Compound	Symmetry	System	Theory	Result
BiRuZr	P-62m, No. 189	at 2 GPa	LAK	electronic DOS in a window of about ±0.2 eV centered on the Fermi energy 0.590 states/eV per atom
PdCo3Fe4	Cmmm, No. 65	-	LDA	electronic DOS in a window of about ±0.2 eV centered on the Fermi energy 1.096 states/eV per atom; spin polarisation near the Fermi level -72.58 %; maximum atom-resolved spin moment 2.780 μ_B
Ta3CP2	R32	-	r²SCAN	electronic DOS in a window of about ±0.2 eV centered on the Fermi energy 0.634 states/eV per atom
Sn4Ge3C	P-43m, No. 215	-	LAK	electronic DOS in a window of about ±0.2 eV centered on the Fermi energy 0.059 states/eV per atom
NbTa2HfC4	Cmmm, No. 65	+1.5% uniaxial strain along [100]	LDA	electronic DOS in a window of about ±0.2 eV centered on the Fermi energy 0.314 states/eV per atom
CuNi2Mo	Fm-3m, No. 225	-	GGA-PBEsol	electronic DOS in a window of about ±0.2 eV centered on the Fermi energy 1.049 states/eV per atom; average electron speed at the Fermi level 2.019 10⁵ m/s
WHfSi	P3m1, No. 156	-	WC	electronic DOS in a window of about ±0.2 eV centered on the Fermi energy 0.484 states/eV per atom; average electron speed at the Fermi level 3.488 10⁵ m/s
MoTiN2	P-3m1, No. 164	+2% uniaxial strain along [1-100]	GGA-PBE	electronic DOS in a window of about ±0.2 eV centered on the Fermi energy 0.319 states/eV per atom; average electron speed at the Fermi level 3.378 10⁵ m/s; strain energy E_s 5.259 meV/atom; σ_uniaxial (tensile > 0) 8.481 GPa
TiGe2	Immm, No. 71	-	r²SCAN	electronic DOS in a window of about ±0.2 eV centered on the Fermi energy 0.518 states/eV per atom; average electron speed at the Fermi level 6.068 10⁵ m/s; energy relative to the Fddd phase 169.0 meV/atom
TaO2	P42/mnm	on the lattice of HfO2	LAK	electronic DOS in a window of about ±0.2 eV centered on the Fermi energy 0.668 states/eV per atom
NiTiSb	F-43m	on the lattice of NiMnSb	GGA-PBEsol	electronic DOS in a window of about ±0.2 eV centered on the Fermi energy 1.153 states/eV per atom; average electron speed at the Fermi level 2.415 10⁵ m/s; maximum atom-resolved spin moment 0.000 μ_B
Mn2Te3	R-3c, No. 167	+1.6% biaxial strain in the (0001) plane, other dimensions held	LDA	electronic DOS in a window of about ±0.2 eV centered on the Fermi energy 0.820 states/eV per atom; maximum atom-resolved spin moment 2.637 μ_B